formula  system  method  remark  result
amorphous SiO2 film surface with an areal OH density of 4.1/nm²  reaction O-H* + MoO2Cl2 → O-MoO2Cl* + HCl at a full inhibitor layer of tris(dimethylamino)(methyl)silane (bound by SiMe(NMe2)3 + H* → SiC5H15N2* + C2H7N; 1.4 per nm²), 1.45 nm² cell  r2SCAN+rVV10  one patch of a glass that a learned potential made; the slab has a lower form  Bader charge of the reacting Mo atom at the transition state 2.54 e; Bader charge of the reacting Cl atom at the transition state -0.63 e
bare Mo(110) slab  reaction MoO2(acac)2 → C10H13MoO6* + H* (by C-H scission; MoO2(acac)2 = bis(acetylacetonato)dioxomolybdenum) at a full inhibitor layer of acetylacetone (enol) (bound by Hacac → C5H7O2* + ½ H2; 3.3 per nm²), less one molecule per cell,, 1.54 nm² cell  r2SCAN+rVV10  the inhibitors move aside, over an unknown barrier  Bader charge of the reacting Mo atom at the transition state 0.43 e; Bader charge of the reacting C atom at the transition state -0.08 e; Bader charge of the reacting H atom at the transition state -0.17 e